DFT results

a-In-Zn-O (cation ratio In:Zn = 1:5), Zn atom (bonded to 5 O; 3.97 Å from the defect) at an O vacancy holding two H (charge +2; as one H on metal and a hydroxyl; the missing O was bonded to 2 In and 2 Zn; nearest metals Zn at 1.8 Å, In at 2.4 Å, In at 2.4 Å, Zn at 2.8 Å and Zn at 3.6 Å) by r²SCAN (remark: not checked against measurements; a learned potential made the glass; without the cell's charged background, about 0.2 eV higher per unit of positive charge; with the core hole its sign may differ) => initial-state Zn 1s core-level shift (CLS) from the mean Zn binding energy in the defect-free film -0.28 eV, initial-state Zn 1s core-level binding energy shift relative to the same atom in the defect-free structure -0.01 eV
amorphous Ga-Zn oxide (Ga:Zn = 1:1), Zn atom (bonded to 4 O; 3.66 Å from the defect) at an O vacancy (charge +2; the missing O was bonded to 2 Ga and 1 Zn; nearest metals Zn at 1.6 Å, Ga at 2.2 Å, Ga at 2.6 Å, Zn at 3.2 Å and Ga at 3.3 Å) by r²SCAN (remark: not checked against measurements; a learned potential made the glass; includes a lasting rearrangement of the glass; without the cell's charged background, about 0.2 eV higher per unit of positive charge; with the core hole its sign may differ) => initial-state Zn 1s core-level shift (CLS) from the mean Zn binding energy in the defect-free film 0.27 eV, initial-state Zn 1s core-level binding energy shift relative to the same atom in the defect-free structure -0.05 eV